When CHCHCHCCCHO(ads) on Rh(211) is calculated with rev-vdW-DF2, the shortest bond from adsorbate C to surface Rh is 2.02 Å, the shortest bond from adsorbate O to surface Rh is 2.15 Å, the longest C-C bond length within the adsorbate is 1.47 Å and the C-O bond length within the adsorbate is 1.26 Å.